* pyrochlore Y2Nb2O7: DFT-r2SCAN maximum local magnetic moment 0.41 μ_B, saturation magnetization 0.00 T, Fermi-level spin polarization magnitude 0.00 %, energy advantage of parallel spin alignment over the best alternative arrangement -111 meV per magnetic atom
* trigonal Mg3Ta2N4 (magnesium tantalum nitride) [P-3m1, #164]: DFT-r2SCAN (remark: the magnetic order is undecided) maximum local magnetic moment 0.26 μ_B, saturation magnetization 0.14 T, Fermi-level spin polarization magnitude 44 %, energy advantage of parallel spin alignment over the best alternative arrangement 0.0 meV per magnetic atom
* monoclinic MnGeTeO6 [P2_1, #4]: r2SCAN+U+rVV10 maximum local magnetic moment 4.17 μ_B, saturation magnetization 0.00 T, energy advantage of parallel spin alignment over the best alternative arrangement -13 meV per magnetic atom
* tetragonal SrMgMn2O3Te [I4mm, #107]: DFT-r2SCAN maximum local magnetic moment 3.87 μ_B, saturation magnetization 0.00 T, energy advantage of parallel spin alignment over the best alternative arrangement -143.8 meV per magnetic atom
* Mn2Sc2S5 [P21]: r2SCAN+rVV10 maximum local magnetic moment 4.29 μ_B, saturation magnetization 0.00 T, energy advantage of parallel spin alignment over the best alternative arrangement -30 meV per magnetic atom
* Al2Ti3O5 [Pmma]: r2SCAN+U maximum local magnetic moment 0.82 μ_B, saturation magnetization 0.00 T
* NbNi3Se5 [P21/m]: r2SCAN+rVV10 maximum local magnetic moment 0.76 μ_B, saturation magnetization 0.00 T, Fermi-level spin polarization magnitude 0.00 %, energy advantage of parallel spin alignment over the best alternative arrangement -7 meV per magnetic atom
* tetragonal Mn2CoZn intermetallic [P4mm, #99]: DFT-r2SCAN (remark: the magnetic order is undecided) maximum local magnetic moment 3.75 μ_B, saturation magnetization 0.23 T, Fermi-level spin polarization magnitude 25 %, energy advantage of parallel spin alignment over the best alternative arrangement -185 meV per magnetic atom